We ran r2SCAN+rVV10 in VASP on atomic N adsorbed on bare Si(100), with buckled dimers (p(2×2)) (coverage 0.85 per nm²) (remark: this method missed its lab check) and found that its adsorption energy (negative if bound) is -5.26 eV and its adsorption energy (against half a free N2 molecule) is -0.48 eV.
When CO on a-SiO₂ with 2.1 OSiMe3 and 2.1 OH per nm² (undissociated, 0.69 molecules/nm²) is calculated with r2SCAN+rVV10 (remark: not checked against measurements; one small patch, and a learned potential made the glass; the surface is metastable, as it has a lower form; at best metastable, as a reacted form is lower in r2SCAN+rVV10), the adsorption energy (negative if bound) is -0.21 eV.
When PH3 adsorbed on bare α-Al2O3(0001) (coverage 0.73 per nm², intact) is calculated with rev-vdW-DF2//r2SCAN+rVV10 (remark: not checked against measurements), the adsorption energy (negative if bound) is -0.87 eV.